Calculated properties

nickel silver bromide (NiAgBr6) (C2/m, monoclinic); rev-vdW-DF2; DOS near EF (about ±0.2 eV) 0.640 states/eV per atom
BaMgZn2 intermetallic (R3m, rhombohedral), under uniaxial strain of -1% in the [0001] direction; r2SCAN; DOS near EF (about ±0.2 eV) 0.694 states/eV per atom; average Fermi velocity 4.082 10⁵ m/s; strain-induced change in total energy 0.425 meV/atom; uniaxial normal stress (compression negative) -0.473 GPa
TiRuRhTl intermetallic (F-43m, cubic), at the lattice parameters of TiRuRhAl; LDA (VWN); DOS near EF (about ±0.2 eV) 0.158 states/eV per atom; average Fermi velocity 3.834 10⁵ m/s
A15 Cr3Rh (Pm-3n), -1% biaxial strain in the (001) plane; r2SCAN-L; DOS near EF (about ±0.2 eV) 1.627 states/eV per atom; strain-induced change in total energy 3.759 meV/atom; average in-plane stress (σxx + σyy)/2 (tensile > 0) -5.018 GPa
LaCuGa3 intermetallic (I4mm, tetragonal), under uniaxial strain of -1% in the [110] direction; TPSS; DOS near EF (about ±0.2 eV) 0.311 states/eV per atom
Pd2AgY3Si2Ge (Amm2, orthorhombic); LDA; DOS near EF (about ±0.2 eV) 0.576 states/eV per atom
Ti2Ru7 intermetallic (Fmmm, orthorhombic), under uniaxial strain of +0.5% in the [001] direction; HSE06; DOS near EF (about ±0.2 eV) 0.848 states/eV per atom; strain-induced change in total energy 0.221 meV/atom; uniaxial normal stress (compression negative) 1.090 GPa
iron tin silicide (Fe6SnSi) (P4/mmm, tetragonal), AFM, alternating (100) planes; PBEsol; DOS near EF (about ±0.2 eV) 1.054 states/eV per atom; spin polarization near the Fermi level -6.89 %; maximum site-projected spin moment 2.667 μB; relative energy vs. the run started from ferromagnetic order 91.68 meV per Fe atom
Hg2Cs4AsSb (Amm2, orthorhombic), at the lattice parameters of Cs4Au2AsSb; r2SCAN; DOS near EF (about ±0.2 eV) 0.468 states/eV per atom
gold indium antimonide (Au2In2Sb) (P-3m1, trigonal), biaxially strained by -1% in the (0001) plane; LDA (remark: doubtful); DOS near EF (about ±0.2 eV) 0.378 states/eV per atom
Fe2Co3PtNi2 (Pmm2); OFR2; DOS near EF (about ±0.2 eV) 0.807 states/eV per atom; spin polarization near the Fermi level -62.80 %; maximum site-projected spin moment 2.891 μB
hafnium zirconium niobium nitride (HfZrNb2N4) (P3m1, trigonal); mBEEF; DOS near EF (about ±0.2 eV) 0.297 states/eV per atom
AlB2-type TiB2 (P6/mmm); WC; DOS near EF (about ±0.2 eV) 0.135 states/eV per atom
Y2PdZn intermetallic (P4/mmm, tetragonal); WC; DOS near EF (about ±0.2 eV) 0.642 states/eV per atom; average Fermi velocity 4.387 10⁵ m/s
BaSr2Hg4 intermetallic (Immm, orthorhombic); LDA; DOS near EF (about ±0.2 eV) 0.649 states/eV per atom
GeSiC (Ima2), at 6 GPa; WC; DOS near EF (about ±0.2 eV) 0.363 states/eV per atom
Ti5RuFe4 (P4/mmm), +0.8% uniaxial strain along [110]; LDA; DOS near EF (about ±0.2 eV) 0.370 states/eV per atom
Sc4CoAg3 (P4/mmm); EV93; DOS near EF (about ±0.2 eV) 0.812 states/eV per atom; spin polarization near the Fermi level 2.46 %; maximum site-projected spin moment 0.990 μB
NbTiCSi (R3m); LDA; DOS near EF (about ±0.2 eV) 0.620 states/eV per atom; average Fermi velocity 4.046 10⁵ m/s
yttrium nickel indium germanide (Y2Ni3InGe4) (P-4m2, tetragonal); r2SCAN+rVV10 (remark: doubtful); DOS near EF (about ±0.2 eV) 0.309 states/eV per atom
lutetium gallium nitride (Lu6Ga2N) (Fm-3m, cubic); r2SCAN; DOS near EF (about ±0.2 eV) 0.822 states/eV per atom; G_Hill 46.55 GPa; Young's modulus (Voigt–Reuss–Hill average) 115.5 GPa; C11 125.4 GPa; C12 48.86 GPa; C44 53.09 GPa
KHgBr3 (Pm-3m), on the lattice of TlHgBr3; LDA; DOS near EF (about ±0.2 eV) 0.172 states/eV per atom
AgAuNiIn intermetallic (P3m1, trigonal); HSE06; DOS near EF (about ±0.2 eV) 0.361 states/eV per atom; average Fermi velocity 7.231 10⁵ m/s; G_Hill 25.74 GPa; Young's modulus (Voigt–Reuss–Hill average) 71.25 GPa; C11 118.1 GPa; C12 84.31 GPa
GaIn3S4Te2 (Cm, monoclinic), 4.5 GPa; PBEsol (remark: doubtful: the average over energy may be far from the value at the Fermi level itself, and can even change the other way); DOS near EF (about ±0.2 eV) 0.082 states/eV per atom